DFT results

1. C2/m Hf2Te(100) on Fd-3m Y2Ti2O7(110): r²SCAN+rVV10 (remark: this method failed a lab check: work of separation) work of separation 1.39 J/m²
2. IrSi(010)/BaZnF$_4$(010) junction: r²SCAN+rVV10 (remark: this method failed a lab check: work of separation) work of separation 0.58 J/m²
3. Al$_{0.8}$Si$_{0.2}$O$_{0.97}$N$_{0.42}$/GaN stack: dielectric-dependent PBE0 (remark: a learned potential made the glass) calculated insulator gap 5.904 eV
4. NiO(100)/MgSiAs$_2$(001): r²SCAN+rVV10 with HSE06 band edges valence offset (film less substrate) -1.33 eV, conduction offset (film less substrate) 1.54 eV
5. Ge_Si substitutional impurity at the Y$_3$Si$_5$(0001)∥Si(111) interface, 1.3×10¹⁴ cm⁻²: HSE06 (remark: an idealized interface; the same calculation in r2SCAN failed its lab check) segregation energy (from the interior of Si) -0.14 eV, segregation energy (from the interior of Y3Si5) 0.01 eV, partition energy (inside Y3Si5 less inside Si) -0.15 eV, shift of the electron barrier (doped less clean) -0.01 eV
6. Pm-3m YMg(111) on P-3c1 Mg4Ta2O9(0001): r²SCAN+rVV10 (remark: this method failed a lab check: work of separation) work of separation 2.37 J/m²
7. Im-3m Ta(110) on R-3m RbNdO2(0001): r²SCAN+rVV10 shortest distance across 3.79 Å, interface dipole 3.15 eV
8. In2Se3-tet/MoSe$_2$ heterobilayer: r²SCAN+rVV10 with HSE06 band edges electron barrier from the lower sheet into the upper -0.164 eV
9. CuAlS$_2$(101)/CuGaS$_2$(101), fit 2: r²SCAN+rVV10 (remark: not checked against measurements) valence offset (film less substrate) -0.19 eV, conduction offset (film less substrate) 0.76 eV
10. P42/mnm SnO2(100) on P-4m2 AlInP2(112) [zincblende (110)]: r²SCAN+rVV10 work of separation 1.43 J/m², shortest distance across 1.68 Å, interface dipole 0.44 eV
11. La segregated on the Ti site at the C49-TiSi$_2$(021)/Si(110) contact interface, 1.19×10¹⁴ cm⁻²: HSE06 (remark: an idealized interface; the same calculation in r2SCAN failed its lab check) electron barrier 0.52 eV, hole barrier 0.63 eV
12. P42/nmc ZrO2(001) on Fdd2 Au2O3(110): r²SCAN+rVV10 shortest distance across 1.96 Å, interface dipole 0.40 eV